ωB97M-V//r²SCAN+rVV10 run on HF adsorbed on α-cristobalite SiO2(101) with 4.9 Si-CH3 per nm², coverage 0.61 per nm², intact (remark: not checked against measurements) finished: adsorption energy (negative if bound) = -0.42 eV
rev-vdW-DF2//r²SCAN+rVV10 run on 1-dimethylamino-2-methyl-2-propanol adsorbed on hydroxylated α-Al2O3(0001), with 15.3 bridging OH per nm², undissociated, 0.73 molecules/nm² (remark: not checked against measurements) finished: adsorption energy (negative if bound) = -1.01 eV
HSE06-D3//r²SCAN+rVV10 run on NF₃ on a fluorinated monoclinic HfO₂(001) slab with 7.6 F in bridging sites per nm², undissociated, 0.95 molecules/nm² (remark: not checked against measurements; one of several forms of this termination; the surface is metastable, as it has a lower form; at best metastable, as a reacted form is lower in r2SCAN+rVV10) finished: adsorption energy (negative if bound) = -0.38 eV